Within DFT-r2SCAN, Ga6Se (#63) is found to have a theoretical direct gap Eg^dir of 0.97 eV.
Within r2SCAN+rVV10, LaSc3O6 (P21/c) (no spin) is found to have a cell volume per atom of 13 Å³ per atom.
MgReN3 (C2/c) was studied in DFT-r2SCAN, where its heat of formation equals -0.2 eV per atom.
Within DFT-HSE06, CaNbO3F (Pna21) is found to have a magnetization M of 0.0 μB per atom.
Within DFT-r2SCAN, Co3Ni3Cu (#166) is found to have a density of 9.22 g/cm^3, a ΔE vs. competing phases of 18 meV per atom, a cohesive energy Ec of 4.58 eV per atom and a total DOS at the Fermi energy of 0.68 per eV per atom.
Within DFT-r2SCAN, Ru3Ge (#4) is found to have a density of 11.23 g/cm^3, a ΔE vs. competing phases of 38 meV per atom, a cohesive energy Ec of 5.79 eV per atom and a total DOS at the Fermi energy of 0.56 per eV per atom.
Within DFT-r2SCAN, NbCrPt5 (#71) is found to have a cell volume per atom of 15 Å³ per atom.
HfSn2O6 (#14) was studied in r2SCAN+rVV10, where its density equals 7.83 g/cm^3, its ΔE vs. competing phases equals 18 meV per atom and its cohesive energy Ec equals 5.99 eV per atom.
Within r2SCAN+U, YCuMnO4 (#10) is found to have a magnetization M of 0.0 μB per atom.
Within r2SCAN+rVV10, Ga5BiP4 (#1) is found to have a cell volume per atom of 21 Å³ per atom.
Within r2SCAN+U, BiMoO3 (#161) is found to have a shear modulus G of 41 GPa and a modulus of elasticity of 110 GPa.
Within DFT-r2SCAN, TaFeSi2 (#64) (no spin) is found to have a cell volume per atom of 13 Å³ per atom.